Relaxed structures from a DFT study of atomic H adsorbed on Mo(321) precovered with 2.7 CH2CHCH2 per nm²

They can include metastable forms and reference structures, such as a clean host or a free molecule. Learned potentials proposed many of the starting structures, and made any amorphous part.

A slab (C9H16Mo66), relaxed in rev-vdW-DF2 with the first 30 atoms held:
91
Lattice="9.9571 0 0 -1.9914 11.1768 0 0 0 25" pbc="T T F"
Mo 0 0 6
Mo 7.966 1.863 6
Mo 5.974 3.726 6
Mo 3.983 5.588 6
Mo 1.991 7.451 6
Mo 0 9.314 6
Mo 2.987 0.532 6.841
Mo 0.996 2.395 6.841
Mo 8.961 4.258 6.841
Mo 6.97 6.121 6.841
Mo 4.978 7.983 6.841
Mo 2.987 9.846 6.841
Mo 5.974 1.065 7.683
Mo 3.983 2.927 7.683
Mo 1.991 4.79 7.683
Mo 0 6.653 7.683
Mo 7.966 8.516 7.683
Mo 5.974 10.379 7.683
Mo 8.961 1.597 8.525
Mo 6.97 3.46 8.525
Mo 4.978 5.322 8.525
Mo 2.987 7.185 8.525
Mo 0.996 9.048 8.525
Mo -0.996 10.911 8.525
Mo 3.983 0.266 9.366
Mo 1.991 2.129 9.366
Mo 0 3.992 9.366
Mo 7.966 5.854 9.366
Mo 5.974 7.717 9.366
Mo 3.983 9.58 9.366
Mo 6.988 0.807 10.215
Mo 4.998 2.668 10.22
Mo 3.003 4.528 10.22
Mo 1.014 6.391 10.219
Mo -0.976 8.254 10.216
Mo 6.991 10.119 10.22
Mo 0.034 1.324 11.042
Mo 6.006 5.046 11.036
Mo 2.024 8.769 11.043
Mo 8.004 3.173 11.072
Mo 4.017 6.895 11.073
Mo 0.034 10.624 11.071
Mo 4.976 0.007 11.89
Mo 2.995 1.862 11.883
Mo 0.995 3.734 11.902
Mo -0.995 5.596 11.887
Mo 6.964 7.459 11.892
Mo 4.983 9.321 11.882
Mo 7.997 0.512 12.762
Mo 5.993 2.378 12.753
Mo 4.028 4.226 12.759
Mo 2.008 6.117 12.775
Mo 0.022 7.966 12.761
Mo 7.97 9.84 12.751
Mo 1.026 1.077 13.504
Mo 8.99 2.924 13.48
Mo 6.992 4.807 13.501
Mo 5.012 6.652 13.469
Mo 3.019 8.536 13.496
Mo 1.019 10.372 13.475
Mo 3.904 1.583 14.341
Mo 2.026 3.532 14.289
Mo 7.967 7.276 14.29
Mo 5.879 9.04 14.335
Mo 3.981 10.992 14.289
Mo -0.12 5.322 14.361
H 1.76 5.485 14.72
C 2.235 0.24 15.487
C 8.196 3.994 15.479
H 7.078 4.254 15.532
C 4.224 7.691 15.482
H 3.113 7.967 15.539
H 1.125 0.521 15.55
H 8.289 2.907 15.712
H 4.311 6.61 15.734
H 0.323 10.336 15.741
C 2.833 2.529 16.219
C 8.75 6.276 16.229
C 4.794 9.987 16.216
C 3.085 1.103 16.312
H 1.721 2.774 16.26
C 9.021 4.852 16.33
H 7.634 6.499 16.265
C 5.064 8.562 16.308
H 3.679 10.209 16.263
H 3.394 3.182 16.898
H -0.66 6.942 16.908
H 5.346 10.646 16.896
H 3.72 0.673 17.092
H -0.309 4.427 17.117
H 5.706 8.14 17.086

A slab (C9H16Mo66), relaxed in rev-vdW-DF2 with the first 30 atoms held:
91
Lattice="9.9571 0 0 -1.9914 11.1768 0 0 0 25" pbc="T T F"
Mo 0 0 6
Mo 7.966 1.863 6
Mo 5.974 3.726 6
Mo 3.983 5.588 6
Mo 1.991 7.451 6
Mo 0 9.314 6
Mo 2.987 0.532 6.841
Mo 0.996 2.395 6.841
Mo 8.961 4.258 6.841
Mo 6.97 6.121 6.841
Mo 4.978 7.983 6.841
Mo 2.987 9.846 6.841
Mo 5.974 1.065 7.683
Mo 3.983 2.927 7.683
Mo 1.991 4.79 7.683
Mo 0 6.653 7.683
Mo 7.966 8.516 7.683
Mo 5.974 10.379 7.683
Mo 8.961 1.597 8.525
Mo 6.97 3.46 8.525
Mo 4.978 5.322 8.525
Mo 2.987 7.185 8.525
Mo 0.996 9.048 8.525
Mo -0.996 10.911 8.525
Mo 3.983 0.266 9.366
Mo 1.991 2.129 9.366
Mo 0 3.992 9.366
Mo 7.966 5.854 9.366
Mo 5.974 7.717 9.366
Mo 3.983 9.58 9.366
Mo 6.988 0.802 10.219
Mo 4.998 2.668 10.221
Mo 3.006 4.533 10.215
Mo 1.017 6.393 10.219
Mo -0.979 8.247 10.215
Mo 6.985 10.116 10.223
Mo 0.028 1.323 11.037
Mo 6.006 5.051 11.047
Mo 2.02 8.773 11.034
Mo 7.999 3.171 11.073
Mo 4.022 6.9 11.073
Mo 0.034 10.622 11.065
Mo 4.971 0.007 11.89
Mo 2.989 1.868 11.88
Mo 0.993 3.732 11.889
Mo -0.99 5.585 11.882
Mo 6.97 7.458 11.913
Mo 4.975 9.328 11.891
Mo 7.979 9.841 12.728
Mo 7.989 0.504 12.769
Mo 5.978 2.385 12.754
Mo 4.011 4.239 12.761
Mo 2.002 6.108 12.752
Mo 0.025 7.959 12.758
Mo 1.017 1.073 13.491
Mo 8.986 2.919 13.473
Mo 7 4.804 13.504
Mo 5.006 6.657 13.49
Mo 3.011 8.533 13.499
Mo 1.017 10.376 13.468
Mo 3.877 1.586 14.329
Mo 1.99 3.539 14.281
Mo -0.089 5.321 14.339
Mo 7.98 7.3 14.313
Mo 3.983 10.988 14.288
Mo 5.851 9.024 14.414
H 7.455 8.759 15.382
C 2.215 0.233 15.478
H 1.103 0.509 15.535
C 8.213 3.961 15.48
H 7.105 4.244 15.55
C 4.149 7.699 15.498
H 3.031 7.961 15.511
H 8.291 2.876 15.723
H 4.235 6.617 15.742
H 0.305 10.329 15.736
C 2.789 2.53 16.209
C 8.81 6.241 16.221
H 3.584 10.232 16.241
C 3.057 1.105 16.301
H 1.674 2.754 16.253
C 9.068 4.816 16.308
H 7.698 6.474 16.254
C 4.697 9.991 16.252
C 4.943 8.568 16.358
H 3.342 3.188 16.89
H -0.598 6.898 16.906
H 5.229 10.648 16.95
H 3.699 0.683 17.079
H -0.25 4.383 17.081
H 5.584 8.145 17.134

A slab (C9H16Mo66), relaxed in rev-vdW-DF2 with the first 30 atoms held:
91
Lattice="9.9571 0 0 -1.9914 11.1768 0 0 0 25" pbc="T T F"
Mo 0 0 6
Mo 7.966 1.863 6
Mo 5.974 3.726 6
Mo 3.983 5.588 6
Mo 1.991 7.451 6
Mo 0 9.314 6
Mo 2.987 0.532 6.841
Mo 0.996 2.395 6.841
Mo 8.961 4.258 6.841
Mo 6.97 6.121 6.841
Mo 4.978 7.983 6.841
Mo 2.987 9.846 6.841
Mo 5.974 1.065 7.683
Mo 3.983 2.927 7.683
Mo 1.991 4.79 7.683
Mo 0 6.653 7.683
Mo 7.966 8.516 7.683
Mo 5.974 10.379 7.683
Mo 8.961 1.597 8.525
Mo 6.97 3.46 8.525
Mo 4.978 5.322 8.525
Mo 2.987 7.185 8.525
Mo 0.996 9.048 8.525
Mo -0.996 10.911 8.525
Mo 3.983 0.266 9.366
Mo 1.991 2.129 9.366
Mo 0 3.992 9.366
Mo 7.966 5.854 9.366
Mo 5.974 7.717 9.366
Mo 3.983 9.58 9.366
Mo 6.988 0.804 10.216
Mo 4.987 2.672 10.232
Mo 3.014 4.52 10.224
Mo 1.02 6.384 10.221
Mo -0.975 8.254 10.213
Mo 6.98 10.125 10.209
Mo 0.031 10.635 11.042
Mo 0.039 1.304 11.073
Mo 8.011 3.177 11.058
Mo 6.014 5.031 11.062
Mo 4.025 6.894 11.055
Mo 2.026 8.766 11.057
Mo 6.979 7.46 11.848
Mo 2.99 1.863 11.905
Mo 1.026 3.709 11.872
Mo -0.963 5.593 11.905
Mo 4.981 9.336 11.87
Mo 2.995 11.17 11.883
Mo 7.983 0.513 12.783
Mo 6.02 2.315 12.755
Mo 4.016 4.254 12.847
Mo 1.986 6.103 12.76
Mo -0.006 7.973 12.752
Mo 7.962 9.813 12.755
Mo 0.997 1.064 13.477
Mo 8.962 2.932 13.489
Mo 6.964 4.767 13.466
Mo 5.032 6.749 13.464
Mo 2.997 8.504 13.456
Mo 1.011 10.382 13.498
Mo 4.023 1.635 14.308
Mo 1.937 3.451 14.348
Mo -0.066 5.337 14.279
Mo 8.031 7.21 14.344
Mo 6.019 9.016 14.291
Mo 3.906 10.871 14.325
C 5.027 4.925 14.88
H 0.124 3.55 15.095
C 3.993 3.903 15.315
H 6.031 4.577 15.308
H 4.809 5.9 15.421
C 2.234 9.491 15.453
H 1.134 9.806 15.536
H 4.554 3.02 15.749
H 2.29 8.401 15.684
C 2.833 4.308 16.132
C 4.833 0.569 16.236
H 3.721 0.79 16.3
H 2.737 5.381 16.337
C -0.846 6.559 16.293
C -1.297 7.943 16.3
C 7.253 8.295 16.271
H -0.561 8.748 16.263
C 3.11 10.318 16.287
H 7.069 9.376 16.444
H 0.241 6.444 16.471
H 6.559 7.655 16.836
H 5.4 1.198 16.933
H 8.519 5.831 16.864
H 2.625 3.674 17.005
H 3.728 9.865 17.066

A slab (C9H16Mo66), relaxed in rev-vdW-DF2 with the first 30 atoms held:
91
Lattice="9.9571 0 0 -1.9914 11.1768 0 0 0 25" pbc="T T F"
Mo 0 0 6
Mo 7.966 1.863 6
Mo 5.974 3.726 6
Mo 3.983 5.588 6
Mo 1.991 7.451 6
Mo 0 9.314 6
Mo 2.987 0.532 6.841
Mo 0.996 2.395 6.841
Mo 8.961 4.258 6.841
Mo 6.97 6.121 6.841
Mo 4.978 7.983 6.841
Mo 2.987 9.846 6.841
Mo 5.974 1.065 7.683
Mo 3.983 2.927 7.683
Mo 1.991 4.79 7.683
Mo 0 6.653 7.683
Mo 7.966 8.516 7.683
Mo 5.974 10.379 7.683
Mo 8.961 1.597 8.525
Mo 6.97 3.46 8.525
Mo 4.978 5.322 8.525
Mo 2.987 7.185 8.525
Mo 0.996 9.048 8.525
Mo -0.996 10.911 8.525
Mo 3.983 0.266 9.366
Mo 1.991 2.129 9.366
Mo 0 3.992 9.366
Mo 7.966 5.854 9.366
Mo 5.974 7.717 9.366
Mo 3.983 9.58 9.366
Mo 6.99 0.807 10.221
Mo 4.983 2.677 10.238
Mo 3.012 4.52 10.218
Mo 1.013 6.385 10.22
Mo -0.975 8.258 10.212
Mo 6.987 10.121 10.21
Mo 7.993 3.185 11.044
Mo 4.018 6.886 11.029
Mo 0.037 10.634 11.036
Mo 0.039 1.317 11.074
Mo 6.006 5.036 11.082
Mo 2.024 8.761 11.054
Mo 2.988 1.874 11.916
Mo 1.016 3.732 11.9
Mo -0.988 5.581 11.869
Mo 7.004 7.446 11.898
Mo 4.982 9.313 11.874
Mo 2.996 11.169 11.88
Mo -0.004 7.968 12.739
Mo 7.982 0.503 12.76
Mo 6.034 2.321 12.754
Mo 2.005 6.101 12.753
Mo 7.975 9.851 12.753
Mo 3.996 4.25 12.909
Mo 1.04 1.05 13.48
Mo 8.966 2.951 13.494
Mo 6.97 4.798 13.498
Mo 4.999 6.729 13.524
Mo 2.995 8.504 13.451
Mo 1.013 10.357 13.499
Mo 7.973 7.233 14.246
Mo 4.052 1.648 14.292
Mo -0.054 5.431 14.289
Mo 5.989 9.064 14.303
Mo 3.914 10.86 14.322
Mo 1.809 3.468 14.396
C 5.028 4.988 15.06
C 4.027 3.852 15.162
C 0.176 2.098 15.446
H 6.062 4.62 15.38
H 9.003 2.316 15.483
C 2.217 9.476 15.458
H 1.112 9.775 15.539
H 7.239 8.379 15.593
H 0.295 1.008 15.665
H 4.608 3 15.657
C 4.684 6.29 15.668
H 2.273 8.393 15.704
H 3.247 4.143 15.912
H 3.654 6.367 16.036
C 4.83 0.564 16.231
C 0.651 4.386 16.238
H -0.468 4.589 16.232
H 3.718 0.802 16.262
C 0.954 2.965 16.328
C 3.089 10.314 16.285
H 5.425 6.692 16.366
H 5.388 1.185 16.941
H 1.151 5.048 16.957
H 1.563 2.544 17.134
H 3.719 9.863 17.057

A slab (C9H16Mo66), relaxed in rev-vdW-DF2 with the first 30 atoms held:
91
Lattice="9.9571 0 0 -1.9914 11.1768 0 0 0 25" pbc="T T F"
Mo 0 0 6
Mo 7.966 1.863 6
Mo 5.974 3.726 6
Mo 3.983 5.588 6
Mo 1.991 7.451 6
Mo 0 9.314 6
Mo 2.987 0.532 6.841
Mo 0.996 2.395 6.841
Mo 8.961 4.258 6.841
Mo 6.97 6.121 6.841
Mo 4.978 7.983 6.841
Mo 2.987 9.846 6.841
Mo 5.974 1.065 7.683
Mo 3.983 2.927 7.683
Mo 1.991 4.79 7.683
Mo 0 6.653 7.683
Mo 7.966 8.516 7.683
Mo 5.974 10.379 7.683
Mo 8.961 1.597 8.525
Mo 6.97 3.46 8.525
Mo 4.978 5.322 8.525
Mo 2.987 7.185 8.525
Mo 0.996 9.048 8.525
Mo -0.996 10.911 8.525
Mo 3.983 0.266 9.366
Mo 1.991 2.129 9.366
Mo 0 3.992 9.366
Mo 7.966 5.854 9.366
Mo 5.974 7.717 9.366
Mo 3.983 9.58 9.366
Mo 6.988 0.803 10.214
Mo 5.004 2.664 10.225
Mo 3.007 4.527 10.223
Mo 1.017 6.394 10.221
Mo -0.979 8.258 10.216
Mo 6.99 10.12 10.22
Mo 0.03 1.322 11.039
Mo 6.008 5.047 11.042
Mo 2.026 8.774 11.04
Mo 8.006 3.174 11.072
Mo 4.019 6.896 11.07
Mo 0.035 10.623 11.072
Mo 4.973 0.007 11.899
Mo 2.986 1.865 11.887
Mo 0.992 3.735 11.898
Mo -0.994 5.596 11.886
Mo 6.968 7.461 11.89
Mo 4.984 9.319 11.884
Mo 5.994 2.359 12.749
Mo 7.998 0.506 12.766
Mo 4.006 4.25 12.772
Mo 1.998 6.115 12.754
Mo 0.032 7.964 12.761
Mo 7.978 9.834 12.754
Mo 1.02 1.08 13.499
Mo 8.99 2.919 13.474
Mo 7.001 4.82 13.498
Mo 5.003 6.658 13.475
Mo 3.012 8.533 13.505
Mo 1.016 10.361 13.47
H 5.081 3.161 14.224
Mo 1.963 3.572 14.298
Mo -0.095 5.312 14.341
Mo 7.968 7.273 14.293
Mo 5.894 9.034 14.336
Mo 3.989 10.98 14.289
Mo 3.869 1.617 14.373
C 2.241 0.254 15.46
H 1.12 0.503 15.518
C 8.205 3.983 15.484
H 7.098 4.272 15.542
C 4.226 7.694 15.49
H 3.115 7.973 15.55
H 8.282 2.899 15.73
H 4.307 6.615 15.749
H 0.352 10.345 15.699
C 2.761 2.541 16.229
C 8.787 6.272 16.218
C 4.801 9.991 16.209
C 3.052 1.121 16.321
H 1.643 2.751 16.256
C 9.048 4.845 16.315
H 7.673 6.501 16.27
C 5.071 8.567 16.31
H 3.683 10.214 16.255
H 3.298 3.209 16.914
H -0.612 6.931 16.894
H 5.352 10.658 16.883
H 3.678 0.699 17.111
H -0.273 4.419 17.096
H 5.708 8.149 17.094
